DFT results

According to WC, sodium metasilicate in Cmc2₁, No. 36 (-1% biaxial strain in the (010) plane) (remark: doubtful) has a hole effective mass (harmonic mean over directions) of 3.247 m0.